Calculated properties

[rev-vdW-DF2] Au4Cu4Ge (space group I4/mmm), (001) face, 7.5 Å film (remark: doubtful: it includes the strain energy of another functional's geometry): γ_surf = 1.23 J/m2
[HSEsol] rutile-type ruthenium(IV) oxide, (110) face, 9.5 Å film (remark: doubtful: it includes the strain energy of another functional's geometry): γ_surf = 1.79 J/m2
[GGA-PBEsol] SrPd2P4 (space group I4/mmm), (100) face, 6.9 Å film: γ_surf = 0.67 J/m2
[SOGGA] SrAg2GaSi (space group I4mm), (100) surface, 4.4 Å film: γ_surf = 1.05 J/m2
[r²SCAN] niobium mononitride (space group I4_1md), (110) face, 7.1 Å film: γ_surf = 2.96 J/m2
[MACE-MPA-0 (machine-learned potential)] Y2Rh2Au (space group P4/mbm), (100) surface, 10.7 Å film: γ_surf = 1.35 J/m2
[MS0] PrFe2Si2 (space group I4/mmm), (101) face, 3.6 Å film (remark: doubtful: it includes the strain energy of another functional's geometry): γ_surf = 2.05 J/m2
[HISS] V4NiGa (space group Cmmm), (100) face, 3.9 Å film (remark: doubtful: it includes the strain energy of another functional's geometry): γ_surf = 2.55 J/m2
[HSE] MoCoGe4 (space group Pmc21), (110) surface, 9.5 Å film (remark: doubtful: it includes the strain energy of another functional's geometry): γ_surf = 1.33 J/m2
[HSE] vanadium dioxide (space group Cmcm), (110) face, 9.3 Å film (remark: doubtful: it includes the strain energy of another functional's geometry): γ_surf = 1.16 J/m2
[BEEF-vdW] CoPt (space group P-3m1), (10-10) face, 9.2 Å film (remark: doubtful: it includes the strain energy of another functional's geometry): γ_surf = 1.72 J/m2
[HSEsol] ZrTiO4 (space group I41md), (110) surface, 9.4 Å film (remark: doubtful: it includes the strain energy of another functional's geometry): γ_surf = 1.03 J/m2
[HSEsol] Hf2Zr3Rh3 (space group Immm), (100) face, 6.8 Å film (remark: doubtful: it includes the strain energy of another functional's geometry): γ_surf = 2.28 J/m2
[HSE] SrMg2Cu2Sn2 (space group R-3m), (11-20) face, 11.2 Å film (remark: doubtful: it includes the strain energy of another functional's geometry): γ_surf = 0.83 J/m2
[r²SCAN] Ba3Au3Ag2 (space group Cmcm), (110) face, 8.8 Å film: γ_surf = 0.61 J/m2
[r²SCAN] GeTe2 (space group C2/c), (001) surface, 20.1 Å film: γ_surf = 0.41 J/m2
[SCAN+rVV10] InGa3PSb3 (space group P1), (010) face, 10.7 Å film (remark: doubtful: it includes the strain energy of another functional's geometry): γ_surf = 0.58 J/m2
[HSE] Ba2AuO2Br (space group R-3m), (11-20) surface, 4.3 Å film: γ_surf = 0.41 J/m2
[PET-OMAD-S (machine-learned potential)] Rh2InP (space group Pmmn), (100) face, 5.3 Å film: γ_surf = 1.52 J/m2
[BKS (force field)] α-cristobalite silicon dioxide (space group P4_12_12), (001) face, 10.6 Å film: γ_surf = 3.12 J/m2; vs measured: SiO2 (phase not stated): mean surface energy 0.287 J/m² (surface free energy in vacuo)
[r2SCAN+SOC] Ca3Y (space group P4/nmm), (001) face, 21.5 Å film (remark: doubtful: it includes the strain energy of another functional's geometry): γ_surf = 0.50 J/m2
[GGA-PBEsol] Ga5PSb4 (space group Imm2), (100) surface, 8.5 Å film: γ_surf = 0.58 J/m2
[DFT-LDA] TiGeO4 (space group C2/m), (100) face, 4.7 Å film (remark: doubtful: it includes the strain energy of another functional's geometry): γ_surf = 1.53 J/m2
[GGA-PBEsol] Ge3C (space group R-3m), (11-20) face, 9.1 Å film: γ_surf = 0.65 J/m2